[PBEsol (partly with r2SCAN force constants) + T-matrix and Boltzmann transport] zinc-blende boron arsenide, nickel in an interstitial position, electrically neutral (remark: the same calculation in r2SCAN missed its lab check): defect concentration for a 10% reduction in lattice thermal conductivity at room temperature = 1.4e+18 cm^-3, defect concentration for a 50% reduction in lattice thermal conductivity at room temperature = 1.5e+19 cm^-3
[HSE06-D3(BJ)//r2SCAN+rVV10] ScF3(100) at its fivefold site, ligand transfer F* + HCl → Cl* + HF, which hands Cl to a top Sc atom (originally bonded to 5 F), 1.62 nm² cell (remark: r2SCAN+rVV10 missed its lab check on barriers; a barrierless path may exist; a higher saddle may lie on the way; a lower path may exist; the saddle covers only a later part of the step; the saddle may be that of another motion): activation barrier from the start of the path = 0.75 eV, transition-state energy relative to the separated reactants = -0.18 eV, largest cumulative energy rise from any state to a later one on the reaction and desorption pathway = 0.98 eV
[scalar-relativistic LDA] isolated H⁰–Xe⁰ atom pair, lowest-energy electronic solution found, head-on encounter, energy as ECM (remark: not checked against measurements): turning-point distance for a collision energy of 1000 eV = 0.2113 Å, turning-point distance for a collision energy of 3000 eV = 0.1126 Å
[LAK on r2SCAN geometries] amorphous InGaZnO4, Zn atom (with a share of the trapped electrons; neighbours O at 1.94, 1.96 and 2.09 Å; nearest metal In at 2.66 Å; 1.96 Å from the defect) at an O vacancy (charge 0; the missing O was bonded to 1 In, 2 Ga and 1 Zn; nearest metals In at 1.6 Å, Zn at 2.0 Å, Ga at 2.3 Å, Ga at 2.5 Å and Ga at 2.8 Å) (remark: such values missed their lab check; a learned potential made the glass): ⁶⁷Zn quadrupolar coupling constant C_Q = 12.7 MHz, quadrupolar asymmetry = 0.71
[r2SCAN ΔSCF] amorphous HfO2 between TiN(001) electrodes with 5.2 more O per nm², O atom (bonded to 1 Si at 1.66 Å and 2 Hf at 2.09 to 2.17 Å; bonded to the added Si; 3.9 Å into the amorphous HfO2 from the electrode's outer plane) at Si on Hf's site (3.1 Å into the amorphous HfO2 from the electrode's outer plane) in a stack (remark: atoms' shifts narrowly missed their lab check; one small model of the interface; the stack has a lower, rebuilt form): O 1s binding energy shift with respect to the same atom without the defect = 0.76 eV
[ωB97M-V/SMD//B3LYP-D4 with no outer waters] aqueous conversion of [Co(HO2)(OH)(H2O)4] (octahedral, quartet, ligand bound by 1 O, protonated at O) to [Co(HO2)(OH)(H2O)3] (trigonal bipyramidal, quartet, ligand bound by 1 O, protonated at O), balanced by liquid water; ligand, in any protonation state: peroxide (remark: not checked against measurements): standard Gibbs energy change at 25 °C = -5.1 kJ/mol
[PBE0-D3(BJ)//ωB97X-D3(BJ)] gas-phase dissociative ionization e⁻ + TiCl4(NCMe) → TiCl4⁺ + MeCN + 2 e⁻, NCMe: acetonitrile (remark: not checked against measurements): thermochemical threshold Eth(0 K) = 11.55 eV
[DD-r2SCAN] hexagonal La2O3 in P-3m1, Ni on La's site, in its lowest form at each charge (remark: the supercell may bias an open shell's anisotropy; not checked against measurements): algebraically smallest eigenvalue of Pij, the elastic dipole tensor, in the -1 charge state with EF at the valence-band edge (positive if the crystal expands) = -6.6 eV, middle eigenvalue of the elastic dipole tensor, charge state -1, EF at the valence band maximum (positive for lattice expansion) = -5.0 eV, largest principal elastic dipole component, q = -1, Fermi level referenced to and set at the VBM (positive sign for lattice dilation) = -0.2 eV
[rev-vdW-DF2//r2SCAN+rVV10] Cu (111), bare, reaction [C2H3O2]* + Hf(NMe2)4 → NMe2* + [C2H3O2]Hf(NMe2)3* (Hf(NMe2)4 = tetrakis(dimethylamido)hafnium) at a full inhibitor layer of acetic acid (bound by AcOH → C2H3O2* + ½ H2; 6.7 per nm²), less one molecule per cell,, 1.48 nm² supercell (remark: not checked against measurements): E(adsorbed products) − E(separated reactants) = -0.52 eV
[rev-vdW-DF2//r2SCAN+rVV10] amorphous Si3N4 with 4.3 NH2 and 4.3 NH per nm², etch step (*N)2SiF2 + H2O(g) → (*N)SiF2(OH) + *NH (H2O breaking the Si-N back bond; once the site has reacted with 1 HF; the site also has a dative bond to *NH), at the Si that starts bonded to F at 1.64, F at 1.68, N at 1.86, N at 1.96 and N at 1.97 Å, whose 1.96 Å bond breaks, 1.16 nm² cell (remark: not checked against measurements; its edge-sharing tetrahedra may be unusually reactive; one patch of a glass that a learned potential made; one site of one small amorphous model; other bonds change too; the surface is metastable, as it has a lower form): product energy relative to the separated reactants = -1.09 eV
[r2SCAN+rVV10] fluorinated bixbyite In2O3(111), with 3.4 bridging F per nm², after replacing 2.3 O per nm² by 2 F each, 1.78 nm² surface cell (remark: a rebuilt layer, which a real surface needn't reach; from a provisional projection): mean F-In ICOHP for added F bonded to 2 In = -3.23 eV, ICOBI_avg (F–In) for added F with 2 F–In bonds = 0.33
[rev-vdW-DF2//r2SCAN+rVV10] bare C54-TiSi2(001), reaction [C5H4N]* + Hf(NMe2)4 → NMe2* + [C5H4N]Hf(NMe2)3* (Hf(NMe2)4 = tetrakis(dimethylamido)hafnium) at a full inhibitor layer of pyridine (bound by pyridine → C5H4N* + H*; 3.8 per nm²), 1.57 nm² cell (remark: not checked against measurements; from a constrained structure, not a true saddle; the slab has a lower form): transition-state energy relative to the separated reactants = 2.91 eV, activation energy Ea referenced to the adsorbed state = 3.51 eV
[ωB97M-V/SMD//B3LYP-D4] the first transition state in the aqueous cleavage of the Ga-O bond of Ga(OH)2(H2O)-OGa(OH)2(H2O) (a cluster model of Ga2O3) by HF2⁻, 3 further explicit waters, etchant at 1 mol/L, a path on which the metal first binds the new group; at this point: Ga-F forms and H transfer: Ga–O(leaving group) Wiberg bond index = 0.50, net atomic charge of the gallium centre from intrinsic atomic orbitals = 1.36 e, intrinsic atomic orbital (IAO) charge of the departing oxygen = -0.83 e, forming-bond Ga–F Wiberg index = 0.10
[r2SCAN] nickel monoaluminide in Pm-3m, No. 221, B_i migration, rate-limiting transition state for 3D diffusion, B with 4 Ni and 2 Al neighbors: d_min(B-Ni) = 1.93 Å, d_min(B-Al) = 1.95 Å, B offset from the nearest ideal Al position = 1.44 Å, B hop length = 0.85 Å
[PBEsol] interstitial F at the metastable form of the coincidence interface of Al3Sc(111) with N-terminated wurtzite AlN(000-1), one solute atom per 1.16 nm², matched at 4:13 surface cells, rotated by 13.9°, AlN strained by 3.2% and 3.2% (remark: the same calculation in r2SCAN missed its lab check; an idealized interface, with no sites tried inside the AlN; the clean interface may be only metastable; the conductor would break within itself first; the fracture surfaces are metastable): Rice-Wang embrittlement energy per solute atom, signed negative for embrittlers and positive for cohesion enhancers, solute ending up on the Al3Sc fracture surface = -1.58 eV
[PBEsol on HSE06 geometries] diamond cubic Si in Fd-3m, Au on Si's site next to N on Si's site, charge +1, spin 1/2, about C1 symmetry, nucleus: Si with 3 Si at 2.32 to 2.37 Å and 1 Au at 2.42 Å, 4.07 Å from the atom with the most spin (remark: the isotropic part lacks core polarization): isotropic HFCC of ²⁹Si = -40.2 MHz, ²⁹Si anisotropic hyperfine parameter b (with A∥ = a + 2b) = -15.8 MHz
[PBEsol] wz-AlN with a cation-site In concentration of 8.33%, Al44In4N48 SQS (one configuration), (0001) film strained biaxially by +1%, homogeneous +P to -P or reverse switching through the layered hexagonal structure (remark: not checked against measurements): ferroelectric switching barrier = 363.0 meV per formula unit, total energy change on polarization reversal with the dopant configuration frozen = 0.0 meV per formula unit, spontaneous polarisation along c, taken as half the switched charge = 126.9 μC cm⁻²
[PBE0-D3(BJ)//ωB97X-D3(BJ)] gaseous HfF4(NH3), name: amminetetrafluorohafnium (remark: not checked against measurements): ionisation energy (vertical) = 12.55 eV, adiabatic ionisation energy (cation relaxes to weakly associated fragments) = 10.36 eV
[r2SCAN+rVV10 on rescaled rev-vdW-DF2 geometries] Al(111) with one top-layer Al atom replaced by In (remark: the same calculation in rev-vdW-DF2 missed its lab check on pure metals): ΔE_sub (In from InH3(g) − 3/2 H2(g), Al to Al(s)) = -2.05 eV, impurity segregation energy, E(this site) − E(same site type 4.7 Å deep) = -0.82 eV
[transition-state theory on r2SCAN+rVV10] Mo (110), bare, reaction [C5H4N]* + Hf(NMe2)4 → NMe2* + [C5H4N]Hf(NMe2)3* (Hf(NMe2)4 = tetrakis(dimethylamido)hafnium) at a full inhibitor layer of pyridine (bound by pyridine → C5H4N* + ½ H2; 4.6 per nm²), less one molecule per cell,, 1.54 nm² supercell, gas pressure 10 Pa (remark: not checked against measurements; from a constrained structure, not a true saddle; the product can fall back, so it assumes a further step that takes 1 s; with estimated vibrations): log10 of the site-normalized net reaction rate in s⁻¹ at 150 °C, with competing channels neglected = -12.9, log10 of the site-normalized net reaction rate in s⁻¹ at 250 °C, with competing channels neglected = -13.0, log10 of the site-normalized net reaction rate in s⁻¹ at 350 °C, with competing channels neglected = -13.9
[B3LYP-D4/C-PCM with no outer waters] aqueous [FeF5(H2O)]²⁻, octahedral, sextet: shortest Fe–F bond length = 1.916 Å, length of the longest iron–fluorine bond = 1.951 Å, Fe–OH₂ distance = 2.314 Å
[optB88-vdW//PBE0-D3(BJ)] gas-phase reaction Ir(CH2CHCH2)(CO)3 → Ir(CO)3 + CH2CHCH2 (remark: not checked against measurements): molar reaction enthalpy at 298 K = 238.8 kJ/mol
[one-shot HSE06 on r2SCAN+rVV10 orbitals and geometries] freestanding (010)-oriented HfO2 thin film 12 cation layers thick, cut from the ferroelectric orthorhombic Pca2_1 phase, bulk polarization along c, pristine surfaces (remark: this method missed its lab check; the k-mesh can miss a band edge): ionisation energy from the bulk band edge (mean of both faces) = 8.50 eV
[scalar-relativistic LDA] an isolated pair of neutral Li and Sb atoms, lowest electronic state found, head-on collision, by centre-of-mass energy (remark: not checked against measurements): turning-point distance for a collision energy of 1000 eV = 0.334 Å, turning-point distance for a collision energy of 3000 eV = 0.2019 Å
[r2SCAN] monoclinic zirconium dioxide, chromium in an interstitial position: minimum Cr–O interatomic distance in charge state +5 = 1.73 Å, minimum Cr–O interatomic distance in charge state +4 = 1.80 Å, minimum Cr–O interatomic distance in charge state +2 = 1.92 Å, minimum Cr–O interatomic distance in charge state +1 = 1.96 Å, minimum Cr–O interatomic distance in charge state 0 = 2.00 Å
[LAK on r2SCAN geometries] 3C-SiC (F-43m) with Bi on 6.25% of the Si sites (3.0×10²¹ cm⁻³), periodic array of neutral dopants, at the undoped r2SCAN lattice, no spin-orbit coupling (remark: the same calculation in HSE06 missed its lab check): calculated change in Eg on adding as many electrons to the undoped host in jellium = -0.103 eV, electron optical mass in the jellium-doped pure host at equal carrier density = 0.414 m_e, unscreened plasma energy Ep of the undoped host with an equal conduction-electron density on a uniform positive background = 3.17 eV
[rev-vdW-DF2//r2SCAN+rVV10] hydrogen-covered GaN(0001), reaction H* + H* → H2(g) (recombinative desorption) at two neighbouring top atoms (In-H and Ga-H), H coverage of 3/4 monolayer, surface supercell of 1.05 nm² (remark: r2SCAN+rVV10 missed its lab check on barriers): activation barrier = 1.26 eV, Eb,rev referenced to the adsorbed products = 0.15 eV, max(Ej − Ei) over all states i and later states j of the reaction path, including the desorbed state = 1.26 eV
[HSE06 on r2SCAN+rVV10 geometries] Y_Hf + V_O complex at the (010)-plane 180° domain wall in Pca2₁ orthorhombic Hf0.5Zr0.5O2, with the tetragonal pattern reversed and the polar layers in register, which is locally Pbca, cations ordered in planes that alternate along c, charge +1, defect at (0, 0, 0) and (-0.25, -0.25, -0.25) of the non-polar parent's cell, 3-fold O site, one defect per 53 Å² of wall (remark: not checked against measurements; uncorrected for its images' field, which can attract the wall): E_bind (defect–wall, positive when attractive) = -0.012 eV, magnitude of the energy change of the defect from one domain to the other = 0.705 eV
[ωB97M-V//ωB97X-D3(BJ)] the gas-phase dissociative ionization e⁻ + tBuCl → CH3CCl(CH2)CH3⁺ (rearranged) + H + 2 e⁻, parent molecule: tert-butyl chloride: thermochemical threshold Eth(0 K) = 11.22 eV
[r2SCAN] iridium in Fm-3m, No. 225, free-standing (110) slab, 0.68 nm thick,, 5 atomic planes, ordered array of 9.5 N adatoms per nm² on the upper surface, at 300 K, current flow in the [001] direction (remark: not checked against measurements; the adsorbed layer is unstable against desorbing as molecules; for the clean film: magnetic here, unlike the bulk, perhaps spuriously; for the clean film: functionals differ widely on its moments): ballistic conductance normalized to the clean-film value in the same crystallographic direction = 0.722
[RPBE on rescaled rev-vdW-DF2 geometries] N_Si defect 4.4 Å beneath the Co/Si-terminated (100) surface of CoSi (remark: the same calculation in rev-vdW-DF2 missed its lab check on pure metals; the clean slab may be magnetic): ΔE_sub (N from NH3(g) − 3/2 H2(g), Si to Si(s)) = 4.73 eV
[LDA on r2SCAN+rVV10 geometries] 180° domain wall on the (10-10) plane in wurtzite Al0.583Lu0.417N, zigzag IDB* wall, 1 random configuration, cell size 216 sites (remark: not checked against measurements): EDW = 163 mJ/m², mean domain-wall motion barrier (rigid planar wall, one step) = 268 mJ/m²